First-principles data

crystal  symmetry  case  theory  remark  γ<sub>surf</sub> [J/m²]
Ti<sub>4</sub>C<sub>2</sub>SbP(11-20) surface  P-6m2, No. 187  thickness t = 7.9 Å  DFT (PBEsol)  -  2.2
ScNbCo<sub>2</sub>Sb<sub>2</sub>(0 1 0) surface  Pmn2<sub>1</sub>, No. 31  thickness t = 8.4 Å  PET-OMat-S (machine-learned potential)  -  1.7
Pt<sub>2</sub>AuZn<sub>6</sub>(0 0 1) surface  C2/m, No. 12  thickness t = 15.7 Å  HSE12s  doubtful: it includes the strain energy of another functional's geometry  1.1
Cs2Pb2STe2  C2/m  (010) surface, 10.5 Å film  r2SCAN+SOC  doubtful: it includes the strain energy of another functional's geometry  0.2
Cu7In6  R-3m  (10-11) surface, 13.3 Å film  AM05  doubtful: it includes the strain energy of another functional's geometry  1.0
MoPd12  Im-3  (001) surface, 3.7 Å film  hybrid DFT (HSE06)  doubtful: it includes the strain energy of another functional's geometry  1.7
PdNiSb  F-43m  (110) surface, 10.4 Å film  DFT (r2SCAN)  -  1.2
PtNi<sub>2</sub>Cu<sub>5</sub>(1 0 0) surface  I4/mmm, No. 139  thickness t = 9.0 Å  DFT (r2SCAN)  -  2.0
CoPd<sub>4</sub>Ni<sub>3</sub>(11-20) surface  P3m1, No. 156  thickness t = 6.6 Å  DFT (PBEsol)  -  2.0
Y<sub>3</sub>PtZn<sub>3</sub>Si<sub>2</sub>(10-10) surface  P-62m, No. 189  thickness t = 17.6 Å  DFT (PBEsol)  -  1.5
HoH<sub>2</sub>O<sub>2</sub>Cl(0 1 0) surface  P2<sub>1</sub>/m, No. 11  thickness t = 5.4 Å  SevenNet-l3i5 (machine-learned potential)  -  0.5
TaWC2  P-6m2  (11-20) surface, 5.9 Å film  SOGGA  doubtful: it includes the strain energy of another functional's geometry  3.6
LaAuO(1 0 1) surface  P4/nmm, No. 129  thickness t = 7.0 Å  DFT (r2SCAN)  -  0.7
Pb4SSe2Te  R3m  (11-20) surface, 6.5 Å film  DFT (r2SCAN)  -  0.5
InGa3N4  I-42m  (100) surface, 4.6 Å film  MACE-MPA-0 (machine-learned potential)  -  1.7
Pt<sub>6</sub>Ni<sub>5</sub>Al(1 0 0) surface  C2/m, No. 12  thickness t = 19.4 Å  BEEF-vdW  doubtful: it includes the strain energy of another functional's geometry  1.6
wurtzite LiBr  P63mc  (10-10) surface, 10.7 Å film  DFT (PBEsol)  -  0.2
Zr<sub>3</sub>GeO(1 0 0) surface  Cmcm, No. 63  thickness t = 5.3 Å  DFT (r2SCAN)  -  1.9
LiAuH<sub>2</sub>(10-10) surface  R-3m, No. 166  thickness t = 9.1 Å  DFT (r2SCAN)  -  0.6
Y<sub>4</sub>SeS<sub>2</sub>(10-11) surface  R-3m, No. 166  thickness t = 13.3 Å  hybrid DFT (HSE06)  doubtful: it includes the strain energy of another functional's geometry  1.1
TiRu<sub>6</sub>Si<sub>5</sub>(0 1 0) surface  Cmmm, No. 65  thickness t = 18.7 Å  hybrid DFT (HSE06)  doubtful: it includes the strain energy of another functional's geometry  1.8
Sc<sub>5</sub>SbSe<sub>5</sub>(1 0 0) surface  C2/m, No. 12  thickness t = 5.8 Å  TM  doubtful: it includes the strain energy of another functional's geometry  1.5
Rb<sub>2</sub>TeBr<sub>4</sub>I<sub>2</sub>(1 0 1) surface  I4/m, No. 87  thickness t = 12.7 Å  PET-MAD-S 1.6+D3(BJ) (machine-learned potential)  -  0.1
BaMgAu<sub>2</sub>(11-20) surface  R-3m, No. 166  thickness t = 14.1 Å  DFT (PBEsol)  -  0.7